Calculated properties

AlTi3C2 (space group P63/mmc), r2SCAN-relaxed structure; PBEsol + Boltzmann transport with a constant mean free path (remark: the same calculation in r2SCAN missed its lab check; so anisotropic that a polycrystal's value can lie far from the mean); apparent carrier density from the size of the mean Hall coefficient at 295 K: 1.09 ×10²² cm⁻³; Hall mobility at 295 K per nm of mean free path: 2.92 cm²/(V s)
C14 Laves phase Mg2Ba, r2SCAN-relaxed structure; r2SCAN + Boltzmann transport with a constant mean free path (remark: this method missed its lab check; so anisotropic that a polycrystal's value can lie far from the mean); apparent carrier density from the size of the mean Hall coefficient at 295 K: 0.945 ×10²² cm⁻³; Hall mobility at 295 K per nm of mean free path: 2.83 cm²/(V s)
fcc Ba, r2SCAN-relaxed structure; LAK + Boltzmann transport with a constant mean free path (remark: the same calculation in r2SCAN missed its lab check; the lattice has imaginary phonons at 295 K in one or more functionals); apparent carrier density from the size of the mean Hall coefficient at 295 K: 0.0784 ×10²² cm⁻³; Hall mobility at 295 K per nm of mean free path: 10.6 cm²/(V s)
SrTl2 (space group P63/mmc), r2SCAN structure; r2SCAN + Boltzmann transport with a constant mean free path (remark: this method missed its lab check); apparent carrier density from the size of the mean Hall coefficient at 295 K: 0.230 ×10²² cm⁻³; Hall mobility at 295 K per nm of mean free path: 5.88 cm²/(V s)
TaSn2 (space group Fddd), r2SCAN structure, axes a < b < c; LAK + Boltzmann transport with a constant mean free path (remark: the same calculation in r2SCAN missed its lab check); apparent carrier density from the size of the mean Hall coefficient at 295 K: 4.45 ×10²² cm⁻³; Hall mobility at 295 K per nm of mean free path: 0.746 cm²/(V s)
chalcopyrite CuTlSe2, r2SCAN-relaxed structure; LAK + Boltzmann transport with a constant mean free path (remark: the same calculation in r2SCAN missed its lab check; its Fermi surface is small, so slight doping could change this greatly; it has a gap, or nearly one, in some functional, so may be no metal); apparent carrier density from the size of the mean Hall coefficient at 295 K: 0.00382 ×10²² cm⁻³; Hall mobility at 295 K per nm of mean free path: 7.29 cm²/(V s)
β-brass (CuZn) (space group Pm-3m), r2SCAN structure; HSE06 + Boltzmann transport with a constant mean free path (remark: the same calculation in r2SCAN missed its lab check); apparent carrier density from the size of the mean Hall coefficient at 295 K: 14.0 ×10²² cm⁻³; Hall mobility at 295 K per nm of mean free path: 0.625 cm²/(V s)
Hg4Ni (space group Im-3m), r2SCAN-relaxed structure; r2SCAN+SOC + Boltzmann transport with a constant mean free path (remark: the same calculation in r2SCAN missed its lab check); apparent carrier density from the size of the mean Hall coefficient at 295 K: 0.919 ×10²² cm⁻³; Hall mobility at 295 K per nm of mean free path: 2.58 cm²/(V s)
NiTaB2 (space group Pnma), r2SCAN-optimized geometry with lattice parameters b < a < c; r2SCAN + Boltzmann transport with a constant mean free path (remark: this method missed its lab check; the bands' parts of the mean Hall coefficient nearly cancel, so unequal scattering could change even its sign; so anisotropic that a polycrystal's value can lie far from the mean); apparent carrier density from the size of the mean Hall coefficient at 295 K: 1.57 ×10²² cm⁻³; Hall mobility at 295 K per nm of mean free path: 1.78 cm²/(V s)
NiW2P3 (space group C2/m), r2SCAN-optimized geometry with lattice parameters b < c < a; LAK + Boltzmann transport with a constant mean free path (remark: the same calculation in r2SCAN missed its lab check); apparent carrier density from the size of the mean Hall coefficient at 295 K: 3.43 ×10²² cm⁻³; Hall mobility at 295 K per nm of mean free path: 0.811 cm²/(V s)
γ-MoC (space group P-6m2), r2SCAN-relaxed structure; PBEsol + Boltzmann transport with a constant mean free path (remark: the same calculation in r2SCAN missed its lab check); apparent carrier density from the size of the mean Hall coefficient at 295 K: 1.46 ×10²² cm⁻³; Hall mobility at 295 K per nm of mean free path: 2.61 cm²/(V s)
hcp Cs, r2SCAN-relaxed structure; r2SCAN+SOC + Boltzmann transport with a constant mean free path (remark: the same calculation in r2SCAN missed its lab check); apparent carrier density from the size of the mean Hall coefficient at 295 K: 0.860 ×10²² cm⁻³; Hall mobility at 295 K per nm of mean free path: 2.28 cm²/(V s)
Pb3CuHf5 (space group P63/mcm), r2SCAN-relaxed structure; LAK + Boltzmann transport with a constant mean free path (remark: the same calculation in r2SCAN missed its lab check; may not be converged; so anisotropic that a polycrystal's value can lie far from the mean); apparent carrier density from the size of the mean Hall coefficient at 295 K: 3.11 ×10²² cm⁻³; Hall mobility at 295 K per nm of mean free path: 1.06 cm²/(V s)
IrYGe2 (space group Immm), r2SCAN-relaxed structure, a < b < c; PBEsol + Boltzmann transport with a constant mean free path (remark: the same calculation in r2SCAN missed its lab check; so anisotropic that a polycrystal's value can lie far from the mean); apparent carrier density from the size of the mean Hall coefficient at 295 K: 1.27 ×10²² cm⁻³; Hall mobility at 295 K per nm of mean free path: 1.94 cm²/(V s)
Ga9Ni13 (space group C2/m), r2SCAN-optimized geometry with lattice parameters b < c < a; r2SCAN + Boltzmann transport with a constant mean free path (remark: this method missed its lab check; the bands' parts of the mean Hall coefficient nearly cancel, so unequal scattering could change even its sign); apparent carrier density from the size of the mean Hall coefficient at 295 K: 17.1 ×10²² cm⁻³; Hall mobility at 295 K per nm of mean free path: 0.217 cm²/(V s)
β-Ta2H (space group C222), r2SCAN structure, axes a < b < c; r2SCAN+SOC + Boltzmann transport with a constant mean free path (remark: the same calculation in r2SCAN missed its lab check); apparent carrier density from the size of the mean Hall coefficient at 295 K: 3.40 ×10²² cm⁻³; Hall mobility at 295 K per nm of mean free path: 1.99 cm²/(V s)
ZrTe3 (space group P21/m), r2SCAN-optimized geometry with lattice parameters b < a < c; PBEsol + Boltzmann transport with a constant mean free path (remark: the same calculation in r2SCAN missed its lab check; without dispersion, so weakly bound layers or chains may lie too far apart; so anisotropic that a polycrystal's value can lie far from the mean; numerically unsure, as it hardly conducts in one direction); apparent carrier density from the size of the mean Hall coefficient at 295 K: 0.491 ×10²² cm⁻³
RuLaSi3 (space group I4mm), r2SCAN-relaxed structure; r2SCAN+SOC + Boltzmann transport with a constant mean free path (remark: the same calculation in r2SCAN missed its lab check); apparent carrier density from the size of the mean Hall coefficient at 295 K: 4.60 ×10²² cm⁻³; Hall mobility at 295 K per nm of mean free path: 0.800 cm²/(V s)
RuMo2B2 (space group Pnnm), DFT-r2SCAN optimised structure, c0 < a0 < b0; HSE06 + Boltzmann transport with a constant mean free path (remark: the same calculation in r2SCAN missed its lab check; the mean Hall coefficient's sign depends on the scattering that is assumed; so anisotropic that a polycrystal's value can lie far from the mean); apparent carrier density from the size of the mean Hall coefficient at 295 K: 9.39 ×10²² cm⁻³; Hall mobility at 295 K per nm of mean free path: 0.540 cm²/(V s)
Sc5Re2C7 (space group Cmmm), r2SCAN structure, axes c < a < b; HSE06 + Boltzmann transport with a constant mean free path (remark: the same calculation in r2SCAN missed its lab check; so anisotropic that a polycrystal's value can lie far from the mean); apparent carrier density from the size of the mean Hall coefficient at 295 K: 1.06 ×10²² cm⁻³; Hall mobility at 295 K per nm of mean free path: 2.08 cm²/(V s)
Ru2YP2 (space group I4/mmm), r2SCAN-relaxed structure; r2SCAN + Boltzmann transport with a constant mean free path (remark: this method missed its lab check); apparent carrier density from the size of the mean Hall coefficient at 295 K: 1.47 ×10²² cm⁻³; Hall mobility at 295 K per nm of mean free path: 2.66 cm²/(V s)
Heusler AlScCu2, r2SCAN-relaxed structure; LAK + Boltzmann transport with a constant mean free path (remark: the same calculation in r2SCAN missed its lab check); apparent carrier density from the size of the mean Hall coefficient at 295 K: 2.18 ×10²² cm⁻³; Hall mobility at 295 K per nm of mean free path: 2.22 cm²/(V s)
La3MgBi5 (space group P63/mcm), r2SCAN structure; PBEsol + Boltzmann transport with a constant mean free path (remark: the same calculation in r2SCAN missed its lab check; without dispersion, so weakly bound layers or chains may lie too far apart); apparent carrier density from the size of the mean Hall coefficient at 295 K: 2.10 ×10²² cm⁻³; Hall mobility at 295 K per nm of mean free path: 0.945 cm²/(V s)
Zr2Si (space group I4/mcm), r2SCAN-relaxed structure; PBEsol + Boltzmann transport with a constant mean free path (remark: the same calculation in r2SCAN missed its lab check; so anisotropic that a polycrystal's value can lie far from the mean); apparent carrier density from the size of the mean Hall coefficient at 295 K: 2.19 ×10²² cm⁻³; Hall mobility at 295 K per nm of mean free path: 1.54 cm²/(V s)
Rh2Ge (space group Pnma), r2SCAN-optimized geometry with lattice parameters b < a < c; PBEsol + Boltzmann transport with a constant mean free path (remark: the same calculation in r2SCAN missed its lab check); apparent carrier density from the size of the mean Hall coefficient at 295 K: 5.36 ×10²² cm⁻³; Hall mobility at 295 K per nm of mean free path: 0.823 cm²/(V s)
TiLaGe3 (space group P63/mmc), r2SCAN-relaxed structure; LAK + Boltzmann transport with a constant mean free path (remark: the same calculation in r2SCAN missed its lab check); apparent carrier density from the size of the mean Hall coefficient at 295 K: 1.24 ×10²² cm⁻³; Hall mobility at 295 K per nm of mean free path: 1.54 cm²/(V s)
CuZrSiP (space group P4/nmm), r2SCAN-relaxed structure; HSE06 + Boltzmann transport with a constant mean free path (remark: the same calculation in r2SCAN missed its lab check; so anisotropic that a polycrystal's value can lie far from the mean); apparent carrier density from the size of the mean Hall coefficient at 295 K: 0.674 ×10²² cm⁻³; Hall mobility at 295 K per nm of mean free path: 2.77 cm²/(V s)
Rh3In2S2 (space group R-3m), r2SCAN structure; r2SCAN+SOC + Boltzmann transport with a constant mean free path (remark: the same calculation in r2SCAN missed its lab check); apparent carrier density from the size of the mean Hall coefficient at 295 K: 1.21 ×10²² cm⁻³; Hall mobility at 295 K per nm of mean free path: 2.53 cm²/(V s)
Pu2C3-type La2C3, r2SCAN-relaxed structure; r2SCAN+SOC + Boltzmann transport with a constant mean free path (remark: the same calculation in r2SCAN missed its lab check); apparent carrier density from the size of the mean Hall coefficient at 295 K: 2.11 ×10²² cm⁻³; Hall mobility at 295 K per nm of mean free path: 0.580 cm²/(V s)
Al2CuIr (space group Cmme), r2SCAN-optimized geometry with lattice parameters a < c < b; r2SCAN+SOC + Boltzmann transport with a constant mean free path (remark: the same calculation in r2SCAN missed its lab check; so anisotropic that a polycrystal's value can lie far from the mean); apparent carrier density from the size of the mean Hall coefficient at 295 K: 2.60 ×10²² cm⁻³; Hall mobility at 295 K per nm of mean free path: 0.323 cm²/(V s)
In2PdSr (space group Cmcm), r2SCAN-optimized geometry with lattice parameters a < c < b; r2SCAN+SOC + Boltzmann transport with a constant mean free path (remark: the same calculation in r2SCAN missed its lab check); apparent carrier density from the size of the mean Hall coefficient at 295 K: 5.46 ×10²² cm⁻³; Hall mobility at 295 K per nm of mean free path: 0.607 cm²/(V s)
parkerite-type Bi2Rh3S2, r2SCAN-relaxed structure, c < b < a; r2SCAN + Boltzmann transport with a constant mean free path (remark: this method missed its lab check; the bands' parts of the mean Hall coefficient nearly cancel, so unequal scattering could change even its sign; so anisotropic that a polycrystal's value can lie far from the mean); apparent carrier density from the size of the mean Hall coefficient at 295 K: 2.06 ×10²² cm⁻³; Hall mobility at 295 K per nm of mean free path: 0.886 cm²/(V s)